formula  symmetry  case  functional  result
ordered LiTa$_{0.5}$Nb$_{0.5}$O$_{3}$  R3  Sn incorporated on the Ta sublattice (Sn$_{Ta}$)  the study of a defect (r2SCAN, against HSE06's band edges, with one trapped carrier's self-interaction removed)  formation energy of the defect with the Fermi level at mid-gap, under growth conditions that favour it 0.57 eV
Zr$_{5}$Ti$_{7}$O$_{24}$  Pc  Li at an interstitial site (Li$_{i}$)  the study of a defect (r2SCAN, against HSE06's band edges, with one trapped carrier's self-interaction removed)  formation energy of the defect with the Fermi level at mid-gap, under growth conditions that favour it -0.55 eV; ΔE$_{f}$ of the interstitial (E$_{F}$ at mid-gap, μ of the pure element) -2.30 eV
ordered ZnGe$_{0.5}$Si$_{0.5}$P$_{2}$  I$\bar{4}$  Tl incorporated on the Zn sublattice (Tl$_{Zn}$)  the study of a defect (r2SCAN, against HSE06's band edges)  formation energy of the defect with the Fermi level at mid-gap, under growth conditions that favour it 0.78 eV; ΔH$_{f}$ of the defect at E$_{F}$ = E$_{VBM}$ + E$_{g}$/2 on its energetically preferred site, in its most favorable growth limit 0.78 eV
MgGa$_{2}$GeN$_{4}$  I$\bar{4}$2m  Ag at an interstitial site (Ag$_{i}$)  the study of a defect (r2SCAN, against HSE06's band edges)  formation energy of the defect with the Fermi level at mid-gap, under growth conditions that favour it 5.11 eV; ΔE$_{f}$ of the interstitial (E$_{F}$ at mid-gap, μ of the pure element) 5.11 eV
NiAs-type MgTe  -  Cl incorporated on the Te sublattice (Cl$_{Te}$)  the study of a defect (r2SCAN+rVV10, against HSE06's band edges)  formation energy of the defect with the Fermi level at mid-gap, under growth conditions that favour it 0.01 eV
In4Sn3O12  P-1  interstitial I  the study of a defect (r2SCAN, against HSE06's band edges)  formation energy of the defect with the Fermi level at mid-gap, under growth conditions that favour it 4.75 eV; ΔE$_{f}$ of the interstitial (E$_{F}$ at mid-gap, μ of the pure element) 3.69 eV
alpha-Al$_{2}$O$_{3}$  -  Ni incorporated on the Al sublattice (Ni$_{Al}$)  the study of a defect (r2SCAN, against HSE06's band edges)  formation energy of the defect with the Fermi level at mid-gap, under growth conditions that favour it -0.35 eV
beta-MgMoO4  C2/m  interstitial H  the study of a defect (r2SCAN, against HSE06's band edges)  formation energy of the defect with the Fermi level at mid-gap, under growth conditions that favour it 0.44 eV
anosovite-type Ta$_{3}$N$_{5}$  -  O at an interstitial site (O$_{i}$)  the study of a defect (r2SCAN, against HSE06's band edges)  formation energy of the defect with the Fermi level at mid-gap, under growth conditions that favour it 3.06 eV; ΔE$_{f}$ of the interstitial (E$_{F}$ at mid-gap, μ of the pure element) -0.76 eV
Ag2SiSe3  Cmc21  Mn on Si's site  the study of a defect (r2SCAN+rVV10, against HSE06's band edges)  formation energy of the defect with the Fermi level at mid-gap, under growth conditions that favour it 0.45 eV
MgZn7O8  P3m1  Cu on Mg's site  the study of a defect (r2SCAN, against HSE06's band edges)  formation energy of the defect with the Fermi level at mid-gap, under growth conditions that favour it 0.78 eV
Sr5Ga6O14  P21/c  Sb on Ga's site  the study of a defect (r2SCAN, against HSE06's band edges)  formation energy of the defect with the Fermi level at mid-gap, under growth conditions that favour it 1.37 eV
ordered CdSe$_{0.2}$S$_{0.8}$  R3m  Ge incorporated on the S sublattice (Ge$_{S}$)  the study of a defect (r2SCAN+rVV10, against HSE06's band edges)  formation energy of the defect with the Fermi level at mid-gap, under growth conditions that favour it 2.45 eV
Sb$_{2}$Te$_{3}$  R$\bar{3}$m  Co incorporated on the Sb sublattice (Co$_{Sb}$)  the study of a defect (r2SCAN+rVV10, against HSE06's band edges)  formation energy of the defect with the Fermi level at mid-gap, under growth conditions that favour it 0.53 eV; ΔH$_{f}$ of the defect at E$_{F}$ = E$_{VBM}$ + E$_{g}$/2 on its energetically preferred site, in its most favorable growth limit 0.53 eV
Sr$_{3}$MoO$_{6}$  R$\bar{3}$  Sb incorporated on the Mo sublattice (Sb$_{Mo}$)  the study of a defect (r2SCAN, against HSE06's band edges, with one trapped carrier's self-interaction removed)  formation energy of the defect with the Fermi level at mid-gap, under growth conditions that favour it 0.23 eV
3R-MoSe$_{2}$  -  N at an interstitial site (N$_{i}$)  the study of a defect (r2SCAN+rVV10, against HSE06's band edges)  formation energy of the defect with the Fermi level at mid-gap, under growth conditions that favour it 3.33 eV; ΔE$_{f}$ of the interstitial (E$_{F}$ at mid-gap, μ of the pure element) 2.30 eV
Ge2TeSe  Pm  interstitial Mg  the study of a defect (r2SCAN+rVV10, against HSE06's band edges)  formation energy of the defect with the Fermi level at mid-gap, under growth conditions that favour it 2.77 eV; ΔE$_{f}$ of the interstitial (E$_{F}$ at mid-gap, μ of the pure element) 0.27 eV
ordered Cd$_{0.5}$Zn$_{0.5}$S  P$\bar{4}$m2  Bi incorporated on the S sublattice (Bi$_{S}$)  the study of a defect (r2SCAN, against HSE06's band edges)  formation energy of the defect with the Fermi level at mid-gap, under growth conditions that favour it 1.93 eV
MgB9N  R-3m  Ge on N's site  the study of a defect (r2SCAN, against HSE06's band edges)  formation energy of the defect with the Fermi level at mid-gap, under growth conditions that favour it 4.51 eV; ΔH$_{f}$ of the defect at E$_{F}$ = E$_{VBM}$ + E$_{g}$/2 on its energetically preferred site, in its most favorable growth limit 4.51 eV
Ag$_{2}$ZnIn$_{2}$S$_{5}$  Cm  Al at an interstitial site (Al$_{i}$)  the study of a defect (r2SCAN, against HSE06's band edges)  formation energy of the defect with the Fermi level at mid-gap, under growth conditions that favour it 2.23 eV
Lu$_{2}$Mo$_{3}$O$_{12}$  Pbcn  Ta incorporated on the Lu sublattice (Ta$_{Lu}$)  the study of a defect (r2SCAN, against HSE06's band edges)  formation energy of the defect with the Fermi level at mid-gap, under growth conditions that favour it -0.25 eV
ordered Mg$_{0.25}$Cd$_{0.75}$O  P$\bar{4}$3m  Al at an interstitial site (Al$_{i}$)  the study of a defect (r2SCAN, against HSE06's band edges)  formation energy of the defect with the Fermi level at mid-gap, under growth conditions that favour it -0.87 eV; ΔE$_{f}$ of the interstitial (E$_{F}$ at mid-gap, μ of the pure element) -5.52 eV
α-SnWO$_{4}$  -  N at an interstitial site (N$_{i}$)  the study of a defect (r2SCAN, against HSE06's band edges)  formation energy of the defect with the Fermi level at mid-gap, under growth conditions that favour it 4.57 eV; ΔE$_{f}$ of the interstitial (E$_{F}$ at mid-gap, μ of the pure element) 3.54 eV
In2S3  I41/amd  Zn on In's site  the study of a defect (r2SCAN, against HSE06's band edges)  formation energy of the defect with the Fermi level at mid-gap, under growth conditions that favour it 1.31 eV
CdZn$_{2}$Se$_{3}$  Cc  As incorporated on the Se sublattice (As$_{Se}$)  the study of a defect (r2SCAN+rVV10, against HSE06's band edges, with one trapped carrier's self-interaction removed)  formation energy of the defect with the Fermi level at mid-gap, under growth conditions that favour it 0.65 eV; ΔH$_{f}$ of the defect at E$_{F}$ = E$_{VBM}$ + E$_{g}$/2 on its energetically preferred site, in its most favorable growth limit 0.65 eV
LN-type ZnSnO$_{3}$  -  Ni at an interstitial site (Ni$_{i}$)  the study of a defect (r2SCAN, against HSE06's band edges)  formation energy of the defect with the Fermi level at mid-gap, under growth conditions that favour it -0.65 eV; ΔE$_{f}$ of the interstitial (E$_{F}$ at mid-gap, μ of the pure element) -0.65 eV
ordered Ge$_{0.25}$Si$_{0.75}$  P$\bar{4}$m2  H at an interstitial site (H$_{i}$)  the study of a defect (r2SCAN, against HSE06's band edges)  formation energy of the defect with the Fermi level at mid-gap, under growth conditions that favour it 2.08 eV
ordered Mg$_{0.2}$Cd$_{0.8}$Se  I$\bar{4}$  Cl at an interstitial site (Cl$_{i}$)  the study of a defect (r2SCAN+rVV10, against HSE06's band edges)  formation energy of the defect with the Fermi level at mid-gap, under growth conditions that favour it 2.21 eV; ΔE$_{f}$ of the interstitial (E$_{F}$ at mid-gap, μ of the pure element) 0.30 eV
B2C18O4F12  P21/c  interstitial C  the study of a defect (r2SCAN+rVV10, against HSE06's band edges)  formation energy of the defect with the Fermi level at mid-gap, under growth conditions that favour it 2.90 eV; ΔE$_{f}$ of the interstitial (E$_{F}$ at mid-gap, μ of the pure element) 2.90 eV
Ba3TaAs3O  Pnma  Cr on Ta's site  the study of a defect (r2SCAN+rVV10, against HSE06's band edges)  formation energy of the defect with the Fermi level at mid-gap, under growth conditions that favour it 0.99 eV; ΔH$_{f}$ of the defect at E$_{F}$ = E$_{VBM}$ + E$_{g}$/2 on its energetically preferred site, in its most favorable growth limit 0.99 eV
ZnGaAsS  R3m  Na incorporated on the Ga sublattice (Na$_{Ga}$)  the study of a defect (r2SCAN, against HSE06's band edges)  formation energy of the defect with the Fermi level at mid-gap, under growth conditions that favour it 2.38 eV
ordered Hg$_{0.25}$Zn$_{0.75}$Se  Pmn2$_{1}$  C incorporated on the Se sublattice (C$_{Se}$)  the study of a defect (r2SCAN+rVV10, against HSE06's band edges)  formation energy of the defect with the Fermi level at mid-gap, under growth conditions that favour it 4.74 eV; ΔH$_{f}$ of the defect at E$_{F}$ = E$_{VBM}$ + E$_{g}$/2 on its energetically preferred site, in its most favorable growth limit 4.74 eV